When a slab model of the (10-10) surface of Hf6CuTe2 (≈13-Å-thick layer with the outermost Hf substituted by Ti, indices in the ordered crystal's lattice basis) is calculated with PBEsol (remark: doubtful: the cells may be in different spin or electronic states, so their differences needn't come from the stated change), the work function is 3.59 eV. We ran PBEsol on the (110) surface of CaLaZn (I4mm) (12.7 Å film) and found that its work function is 2.94 eV. We ran HSE06 on a (001) slab of MgRh2Si (Cmcm) (10.5 Å thick layer) and found that its work function is 3.86 eV. When the (001) surface of MoNi3 (Pmmn) (8.8 Å film) is calculated with PBEsol, the work function is 4.55 eV. When a slab model of the (101) surface of Ca5Ag4Zn (t_film ≈ 7 Å, surface ∥ parent {510}_cubic, outermost Ag → Li) is calculated with HISS+SOC, the work function is 2.80 eV. We ran r²SCAN+SOC on a (110) slab of Ti2NbSb (P4/mmm) (7.3 Å thick layer) and found that its work function is 4.21 eV. We ran HSEsol on the (100) surface of ThZn4 (I4/mmm) (6.3 Å film) and found that its work function is 4.02 eV. When a (010) slab of WRh5 (Amm2) (8.2 Å thick layer) is calculated with PBEsol, the work function is 4.61 eV. We ran r2SCAN on a (110) film of FeSi2 (about 8 Å thick, with Mn for the outermost Fe) (remark: doubtful) and found that its work function is 4.34 eV. When a sheet of VSnSe4 is calculated with rVV10, the work function is 5.57 eV. When the (11-20) surface of Sb3Te2 (R-3m) (10.5 Å film) is calculated with LDA, the work function is 4.89 eV. When a (100) slab of ZrIn2Ga (I4/mmm) (6.1 Å thick layer) is calculated with mTASK (remark: doubtful: the run may have ended in a false, metastable or unconverged electronic or spin state), the work function is 3.70 eV.